## Pb<sub>2</sub>MoWO<sub>8</sub> (I-4, No. 82)
DFT (LDA) results
effective mass of electrons: 0.99 mₑ

## SrBe2N2 (I4/mcm)
LAK results
effective mass of electrons: 0.43 mₑ

## ordered Cd<sub>0.5</sub>Mg<sub>0.5</sub>Se (P3m1, No. 156)
HSE06@PBE results
computed minimum vertical band gap: 2.251 eV

## Al2BP3 (I-4m2)
PET-OMat-S (machine-learned potential) results
volume: 18 Å³ per atom

## ordered Sc<sub>0.5</sub>In<sub>0.5</sub>N (R-3m, No. 166)
WC results
remark: doubtful
direction-averaged hole mass m<sub>h</sub> (harmonic mean): 0.413 mₑ

## RbCl (Pm-3m)
GW (G₀W₀@PBE) results
computed minimum vertical band gap: 7.920 eV
observed: RbCl (Fm-3m): band gap = 8.29 eV

## ZnSe (zinc selenide) (P6<sub>3</sub>/mmc, No. 194)
rSCAN results
heat of formation: -0.5 eV atom⁻¹
observed: ZnSe (F-43m): formation enthalpy = -163 kJ/mol (298 K)

## SnSi<sub>5</sub> (I-4m2, No. 119)
GW (G₀W₀@PBE) results
computed minimum vertical band gap: 0.807 eV